Calculated properties

AgNO2 (Imm2, #44), S_N center, on 1 of 8 sublattice sites
functional: PET-OMat-S+D3(BJ) (machine-learned potential)
ΔE_sub: -1.35 eV

PdTe2 (Pa-3, #205), As_Te center, on 1 of 16 sublattice sites
functional: LDA
remark: doubtful: it includes the strain energy of another functional's geometry
ΔE_sub: 0.29 eV

Mg2Cd4Se3Te3 (P3m1, #156), Ga_Cd center (site 2 of 4), on 1 of 12 sublattice sites
functional: vdW-DF-cx
remark: doubtful: it includes the strain energy of another functional's geometry
ΔE_sub: 0.79 eV

ordered In0.5Ga0.5P0.5Sb0.5 (R3m, #160), Cd_Ga center, on 1 of 7 sublattice sites
functional: GGA-PBE
ΔE_sub: -0.26 eV

TiSi3C4 (P3m1, #156), Al_Si center (site 1 of 3), on 1 of 12 sublattice sites
functional: PET-OMAD-S (machine-learned potential)
ΔE_sub: 1.54 eV

Ga2Al4PAs5 (Cm, #8), Si_As center (site 1 of 5), on 1 of 15 sublattice sites
functional: PBE+D3(BJ)
remark: doubtful: it includes the strain energy of another functional's geometry
ΔE_sub: 1.86 eV

Ba3Hf2SnO9 (P4/mmm, #123), Rb_Ba center (site 2 of 2), on 1 of 6 sublattice sites
functional: PW91
remark: doubtful: it includes the strain energy of another functional's geometry
ΔE_sub: 4.51 eV

Ga2AlP3 (Cm, #8), Se_P center (next to 1 Al and 3 Ga), on 1 of 15 sublattice sites
functional: r²SCAN
ΔE_sub: 0.89 eV

RbSn2AsBr2 (P-6m2, #187), Te_Br center, on 1 of 8 sublattice sites
functional: MACE-MPA-0 (machine-learned potential)
ΔE_sub: 1.15 eV

cubic SrTiO3 (Pm-3m), Ga substituting for Ti, 1 in 8
functional: PET-OMat-S (machine-learned potential)
ΔE_sub: 5.21 eV

NbWSe4 (P-3m1, #164), As_Se center (site 4 of 4), on 1 of 24 sublattice sites
functional: GGA-PBE
remark: doubtful: it includes the strain energy of another functional's geometry
ΔE_sub: 1.66 eV

InHF2 (P4/mmm, #123), Ti_In center, on 1 of 8 sublattice sites
functional: MACE-MPA-0 (machine-learned potential)
ΔE_sub: -5.07 eV